Computed values

Crystal  Case  Method  Remark  Result
Si0.5Ge0.5(100)-(2×1), with one H on each dimer atom  etch step (*Ge)2(*SiH)GeH + CF3(g) → (*Ge)2(*SiH)Ge• + CHF3(g) (CF3• taking H), 1.22 nm² surface cell  HSE06-D3(BJ)//r2SCAN+rVV10 with a CCSD(T) cluster correction  this method missed its lab check on barriers; no saddle was found; one random arrangement of the alloy; semilocal DFT tends to lower or remove radicals' barriers; the barrier from the intact adsorbed state is unknown  overall activation energy with desorption included, taken as the largest climb from any state to a later one 0.16 eV
gas-phase protolysis Ru(EtCp)2 + HCl → Ru(EtCp)Cl + EtCpH  EtCpH: 1-ethylcyclopentadiene  PBE0-D3(BJ)//ωB97X-D3(BJ)  the same calculation in ωB97M-V missed its lab check on activation energies; the saddle lies below the separated products  ΔH‡(298 K) relative to separated reactants on the singlet surface 124.5 kJ mol⁻¹
amorphous Ga-Zn oxide (Ga:Zn = 2:1)  O atom (bonded to 2 Ga; 2.82 Å from the defect) at an O vacancy (charge +2; the missing O was bonded to 3 Ga; nearest metals Ga at 2.4 Å, Ga at 2.5 Å, Ga at 2.6 Å, Ga at 2.8 Å and Zn at 3.0 Å)  DFT-r2SCAN  not checked against measurements; a learned potential made the glass; includes a lasting rearrangement of the glass; without the cell's charged background, about 0.2 eV higher per unit of positive charge; with the core hole its sign may differ  initial-state O 1s binding energy relative to the average for oxygen in the defect-free film -0.48 eV; O 1s BE shift (initial state only, same atom, defective minus pristine) -0.23 eV
In-Ga-Zn oxide (amorphous, 4:1:1 metal atomic ratio)  In atom (neighbours O at 2.15, 2.15, 2.16, 2.18, 2.20 and 2.25 Å; nearest metal Ga at 3.14 Å; 2.71 Å from the defect) at interstitial H (charge +1; as a hydroxyl; nearest metals Zn at 2.2 Å, Zn at 2.3 Å, In at 2.7 Å, In at 2.7 Å and In at 2.8 Å)  HSE06 ΔSCF on r2SCAN geometries  not checked against measurements; a learned potential made the glass; includes a lasting rearrangement of the glass; without the cell's charged background, about 0.2 eV higher per unit of positive charge  EB(In 3d) − ⟨EB(In 3d, defect-free film)⟩ 0.16 eV
sinoite (Si2N2O)  B–vacancy complex (B_Si–V_O), charge 0, spin 1/2, about C1 symmetry, nucleus: B with 3 N at 1.47 to 1.48 Å, part of the defect, 3.75 Å from the atom with the most spin  r2SCAN on HSE06 geometries  -  ¹¹B quadrupolar coupling constant CQ 3.32 MHz; spin density integrated over the atom's Voronoi cell 0.022 electrons
dried amorphous SiO2, with strained, exposed Si and 1.4 free OH per nm²  C atom (bonded to 3 H and C; C-C 1.48 Å) of intact adsorbed acetone, coverage 0.69 per nm²  r2SCAN ΔSCF on r2SCAN+rVV10 geometries  not checked against measurements; one small patch, and a learned potential made the glass; the surface is metastable, as it has a lower form; at best metastable, as a reacted form is lower  initial-state part of the C 1s shift (relative to C bonded to 3 H and C in gaseous acetone) 2.09 eV
In-Ga-Zn oxide (amorphous, 2:2:1 metal atomic ratio)  In atom (bonded to 6 O at 2.15 to 2.36 Å), undefected host, quenched structure no. 7  DFT-r2SCAN  such values missed their lab check, which had only other elements; a learned potential made the glass  C_Q(¹¹⁵In) 101 MHz; quadrupolar asymmetry 0.63
H-transfer step from adsorbed CH3C(CH)OH to the Ru(10-11) surface, CH3C(CH)OH* → CH2C(CH)OH* + H*  -  harmonic transition-state theory on RPBE//rev-vdW-DF2  -  200 °C forward rate constant, log10(k/s⁻¹) 5.7; 300 °C forward rate constant, log10(k/s⁻¹) 6.9; 400 °C forward rate constant, log10(k/s⁻¹) 7.8; lg(k_rev/s⁻¹) at 300 °C, site-normalised, unit coverages 3.4